Simulation summary

* GaFe3, thin film exposing the (10-10) face, thickness of about 13 Å, with substitution of the outermost Fe by Co: HSEsol calculated band gap 0.00 eV
* ZnCuAs(110) surface (F-43m), film thickness 8.1 Å: GGA-PBEsol work function 4.57 eV
* Au2Pd3NiTa2 (C222): GGA-PBEsol volume 15.1 Å³ per atom
* Zn6Ag3Au2(100) surface (C2/m), film thickness 18.7 Å: r2SCAN+SOC density of states within about 0.2 eV of the Fermi level 0.276 states/eV per atom
* layered perovskite TiLaNaO4(100) surface, film thickness 5.6 Å: HSE mean distance to the nearest neighbour 2.014 Å, distance between the film's outermost nuclei 4.234 Å, shortest distance between two atoms 1.695 Å
* Mo5TiGe2 (P-4m2), neutral Ge on the Mo site (next to 2 Ti), pure-element reservoirs, 32-atom supercell: r²SCAN formation energy 1.80 eV
* Fe2CaSi2(101) surface (I4/mmm), film thickness 10.8 Å: LDA density of states within about 0.2 eV of the Fermi level 0.828 states/eV per atom, spin polarisation near the Fermi level -24.03 %, largest spin moment on one atom 1.776 μB
* Al2CuPt3(110) surface (P4/mmm), film thickness 8.0 Å: MACE-MPA-0 (machine-learned potential) surface energy 1.32 J/m²